{"formula": "triclinic C₁₁H₁₆N₂O₃", "sg": "P1̄", "xc": "r2SCAN+rVV10", "E_form [eV/atom]": -0.3}
{"formula": "monoclinic Sc-Zr-Au compound Sc₂ZrAu₃", "sg": "P2/m", "xc": "DFT (r2SCAN)", "E_form [eV/atom]": -0.7}
{"formula": "orthorhombic Mg-Zr compound MgZr", "sg": "Pmmn", "xc": "DFT (r2SCAN)", "E_form [eV/atom]": 0.0}
{"formula": "orthorhombic RbCuCdS₂ (rubidium copper cadmium sulfide)", "sg": "Cmme", "xc": "r2SCAN+rVV10", "E_form [eV/atom]": -0.8}
{"formula": "orthorhombic Nb-V-Mo compound NbV₂Mo", "sg": "Pmma", "xc": "DFT (r2SCAN)", "E_form [eV/atom]": 0.0}
{"formula": "Rh2PtZn", "sg": "Cm", "xc": "DFT (r2SCAN)", "E_form [eV/atom]": -0.2}
{"formula": "monoclinic Cs₂Cu₂NiF₆ (cesium copper nickel fluoride)", "sg": "C2/m", "xc": "r2SCAN+U", "E_form [eV/atom]": -2.1}
{"formula": "triclinic C₂₂H₂₀N₂O₁₈U₂", "sg": "P1̄", "xc": "r2SCAN+rVV10", "E_form [eV/atom]": -0.8}
{"formula": "Hf3NiZn2Al3", "sg": "P-62m", "xc": "DFT (r2SCAN)", "E_form [eV/atom]": -0.5}
{"formula": "CuCd2(AsO4)2", "sg": "P-1", "xc": "r2SCAN+U", "E_form [eV/atom]": -1.4}
{"formula": "rhombohedral Y₈As₃PTe₄", "sg": "R3̄m", "xc": "r2SCAN+rVV10", "E_form [eV/atom]": -1.8}
{"formula": "La3Pd2In3", "sg": "C2/m", "xc": "DFT (r2SCAN)", "E_form [eV/atom]": -0.8}
{"formula": "orthorhombic Sc-Cu-Al compound ScCu₅Al₇", "sg": "Imm2", "xc": "DFT (r2SCAN)", "E_form [eV/atom]": -0.3}
{"formula": "kappa-Zr₉Re₄B", "xc": "DFT (r2SCAN)", "E_form [eV/atom]": -0.3}
{"formula": "tetragonal AgCuPS₄", "sg": "I4̄", "xc": "DFT (r2SCAN)", "E_form [eV/atom]": -0.3}
{"formula": "tetragonal La₂Zn₅Si₃ (lanthanum zinc silicide)", "sg": "P4̄m2", "xc": "DFT (r2SCAN)", "E_form [eV/atom]": -0.4}
{"formula": "trigonal CuAs₂Se", "sg": "P3m1", "xc": "r2SCAN+rVV10", "E_form [eV/atom]": -0.1}
{"formula": "TiNb6Au", "sg": "Amm2", "xc": "DFT (r2SCAN)", "E_form [eV/atom]": -0.1}
{"formula": "monoclinic BaGeSe₃", "sg": "P2₁/c", "xc": "r2SCAN+rVV10", "E_form [eV/atom]": -1.2}
{"formula": "monoclinic Na₂PtH₂F₈", "sg": "C2/m", "xc": "DFT (r2SCAN)", "E_form [eV/atom]": -2.1}
{"formula": "monoclinic Rb₃K(O₂)₃", "sg": "C2/c", "xc": "DFT (r2SCAN)", "E_form [eV/atom]": -1.0}
{"formula": "trigonal NaPuSnCl₆ (sodium plutonium tin chloride)", "sg": "P3̄1c", "xc": "r2SCAN+rVV10", "E_form [eV/atom]": -1.9}
{"formula": "monoclinic Ba₄CdRu₃O₁₂ (barium cadmium ruthenium oxide)", "sg": "C2/m", "xc": "DFT (r2SCAN)", "E_form [eV/atom]": -2.1}
{"formula": "Mg5Au2In4", "sg": "Pbam", "xc": "DFT (r2SCAN)", "E_form [eV/atom]": -0.3}
{"formula": "Ti2CuGa", "sg": "P4/mmm", "xc": "DFT (r2SCAN)", "E_form [eV/atom]": -0.3}
{"formula": "Zr2Ni2Ge", "sg": "P4/mbm", "xc": "DFT (r2SCAN)", "E_form [eV/atom]": -0.6}
{"formula": "MoCo2Zn", "sg": "P4/mmm", "xc": "DFT (r2SCAN)", "E_form [eV/atom]": 0.0}
{"formula": "triclinic KSn₂MoF₈ (potassium tin molybdenum fluoride)", "sg": "P1̄", "xc": "r2SCAN+U", "E_form [eV/atom]": -2.6}
{"formula": "MgZrAu6", "sg": "C2/m", "xc": "DFT (r2SCAN)", "E_form [eV/atom]": -0.5}
{"formula": "LiCoBr3", "sg": "Ama2", "xc": "r2SCAN+U+rVV10", "E_form [eV/atom]": -1.1}
{"formula": "Sn3BrF5", "sg": "P21/c", "xc": "DFT (r2SCAN)", "E_form [eV/atom]": -2.1}
{"formula": "HfCoZnAl", "sg": "F-43m", "xc": "DFT (r2SCAN)", "E_form [eV/atom]": -0.3}